r2SCAN meta-GGA gives an O atom (bonded to 1 In, 1 Ga and 1 Zn at 1.78 to 2.05 Å) in low-density amorphous InGaZnO4 (4.75 g/cm³) (non-defective cell, melt-quench realization 3) (remark: such values missed their lab check; a learned potential made the glass) a quadrupole coupling C_Q of ¹⁷O of 4.72 MHz and a field-gradient asymmetry η of 0.72.

HSE06 on r2SCAN geometries gives an O atom (bonded to 2 In and 1 Ga at 1.84 to 2.13 Å) in amorphous In-Ga-Zn-O (In:Ga:Zn = 2:1:1) (non-defective cell, melt-quench realization 5) (remark: such values missed their lab check; a learned potential made the glass) a quadrupole coupling C_Q of ¹⁷O of 4.68 MHz.